Computed values

Crystal & Space group & Functional & Result \\
\hline
Ca$_{3}$Ga$_{2}$Sn$_{3}$O$_{12}$ & I4$_{1}$/acd & HSE06 & calculated minimum direct band gap 3.94 eV \\
V$_{3}$AsO & Cmcm & r2SCAN & mass per unit volume 6.35 g cm⁻³; energy above the convex hull of competing phases 172 meV/atom; crystal binding energy relative to isolated atoms 5.03 eV/atom; density of states at the Fermi level 0.50 per eV per atom \\